Simulation summary

[Zn(CH2N5)2(H2O)4] in water, octahedral, singlet, ligand bound by 2 ring N; ligand, in any protonation state: 5-aminotetrazolate / ωB97M-V/SMD//B3LYP-D4 with no outer waters / lowest Wiberg bond order from Zn to the ligand's ring N: 0.16 / highest Wiberg bond order from Zn to the ligand's ring N: 0.17 / Zn–O_w Wiberg bond index (min): 0.09 / maximum Zn–OH₂ Wiberg bond index: 0.10